First-principles data

Compound & Space group & System & Functional & Remark & Result & measured \\
\hline
β′-AgZn & Pm$\bar{3}$m, cubic & +2% uniaxial strain along [111], other dimensions held & PBEsol & - & calculated bandgap energy 0.00 eV & unstrained AgZn (phase not stated): band gap 0 eV (metallic, no gap) \\
Ti$_{2}$CN & P4/mmm, tetragonal & +2% uniaxial strain along [100] & r2SCAN & - & cell volume per atom 9.9 Å3/atom & - \\
lithium lanthanum magnesium arsenide LiLaMgAs$_{2}$ & Pmmm, orthorhombic & at 5 GPa & PBEsol & doubtful & DOS near E$_{F}$ (about ±0.2 eV) 0.331 states/eV per atom & - \\
magnesium cadmium zinc selenide MgCdZnSe$_{3}$ & P3m1, trigonal & - & PBEsol & - & θ$_{D}$^el 219.1 K & - \\
Ta2O5 & Pmmn & - & PBE0 & - & calculated bandgap energy 4.45 eV & Ta2O5 (orthorhombic): band gap 4.1 eV \\
V$_{2}$GeO & Cmmm, orthorhombic & - & PBEsol & - & cell volume per atom 12.2 Å3/atom & - \\
omeiite (OsAs2) & Pnnm & - & WC & - & Hill shear modulus 127.0 GPa; E$_{Hill}$ 309.3 GPa & - \\
NaLiCo2O4 & Pmm2 & -2.4% uniaxial strain along [001] & PBEsol & - & strain energy E$_{s}$ 1.075 meV per atom; uniaxial stress (+ tensile, − compressive) -0.997 GPa & - \\
niobium titanium molybdenum nitride NbTiMoN$_{3}$ & Amm2, orthorhombic & +0.8% biaxial strain in the (001) plane & PET-OMat-S (machine-learned potential) & - & strain energy E$_{s}$ 2.797 meV per atom; direction-averaged in-plane stress σ$_{ip}$ (positive for tension) 5.447 GPa & - \\
hafnium vanadium boride HfVB$_{2}$ & Pmn2$_{1}$, orthorhombic & on the lattice of HfTiB2 & LDA & - & DOS near E$_{F}$ (about ±0.2 eV) 0.437 states/eV per atom & - \\
ZnInAl intermetallic & P4mm, tetragonal & - & PBEsol & - & DOS near E$_{F}$ (about ±0.2 eV) 0.358 states/eV per atom; average Fermi velocity 9.698 10⁵ m/s & - \\
rutile MgF2 & P42/mnm & - & AM05 & doubtful: it includes the strain energy of another functional's geometry & energy relative to the Pa$\bar{3}$ phase -61.34 meV per atom & - \\